DFT results

Within r2SCAN meta-GGA, Mg7Hf(BO3)6 (space group R-3) is found to have a density of 3.65 g/cm³, an energy above competing phases of 48 meV/atom and a cohesive energy of 6.24 eV/atom.
Ca2PH (space group R-3m) was studied in r2SCAN meta-GGA, where its net magnetic moment equals 0.00 μB per atom.
aluminum molybdenum fluoride (Al2MoF9) (space group P-3m1) was studied in r2SCAN+U, where its shear modulus equals 56 GPa and its Young's modulus equals 146 GPa.
A (11-1)-oriented surface of zirconium niobium carbide (ZrNb2C2) (space group C2/c) was studied in DFT (PBEsol), where its surface energy equals 2.39 J/m².
Zn2Sn2SbP3 (space group C2) was studied in HSE06 hybrid DFT, where its formation energy equals -0.19 eV per atom.
Within r2SCAN meta-GGA, K2NiF4-type Sr2ZrO4 is found to have a volume of 15.5 Å³ per atom.
Within diffusion Monte Carlo on cohesion (with LDA's fixed nodes, against r2SCAN+rVV10), Sb(SH)S (space group Pnma) is found to have a correction by diffusion Monte Carlo to the cohesive energy of -0.14 eV per atom.
Within r2SCAN+rVV10, SnP2S6(0001) surface (space group R3) is found to have a surface energy of 0.13 J/m².